First-principles data

1. 4H-SiC, F(C)-Mg(Si), 4H polytype, charge 0, spin 1/2, on the hexagonal site of C and the quasi-cubic site of Si, about C1 symmetry, nucleus: Si with 3 C at 1.85 to 1.86 Å, with the most spin: r²SCAN on HSE06 geometries (remark: this charge is never the stable one) net spin on the atom (in its Voronoi cell) 0.452 electrons
2. monoclinic HfO2, point defect Os(Hf), charge -1, spin 1/2, about C1 symmetry, nucleus: Hf with 7 O at 2.05 to 2.23 Å, 3.16 Å from the atom with the most spin: HSE06 net spin on the atom (in its Voronoi cell) 0.000 electrons, net d spin on the atom (in its PAW sphere) -0.001 electrons